[TM] orthorhombic Pb2SeTe in Pmn2_1, (100) surface plane, film 4.5 angstroms in thickness: ionization potential = 4.8 eV
[r2SCAN+D3(BJ)] Hf3Zr2S5Se5 in Cm, sheet, 1 layer: formation energy = -1.6 eV per atom
[rev-vdW-DF2] Sr3ZnIn in Cmcm, (010) surface, 10.8 Å film (remark: doubtful: it includes the strain energy of another functional's geometry): surface energy = 0.4 J/m²
[PBEsol+DMFT] orthorhombic NiPt4Ru in Amm2: theoretical band gap = 0.0 eV
[r2SCAN meta-GGA] tetragonal F2Ra2Te in I4/mmm (remark: doubtful): hole mass (harmonic mean over directions) = 0.699 m_e
[PET-OMAD-S (machine-learned potential)] SrLa2Cu4Ag2 in Amm2 (remark: doubtful: it relaxed to a cell whose proportions differ from the given one's by over 8%): shear modulus (Hill average) = 17.69 GPa, Young's modulus (Hill average) = 47.94 GPa, highest zone-centre vibration of the computed cell = 170.1 cm⁻¹, energy of mixing from SrLa2Cu6 and SrLa2Ag6 in the P6/mmm structure = 8.873 meV/atom, Poisson's ratio (Hill average) = 0.355, longitudinal speed of sound in a polycrystal = 3.299 km/s
[DFT-LDA] Sc2CuGa2 in P4/mbm, (100) surface, 12.9 Å film: work function = 3.3 eV
[sX-LDA] Cd4ZnSe2Te3 in Imm2, (010) surface, 6.6 Å film: theoretical band gap = 1.8 eV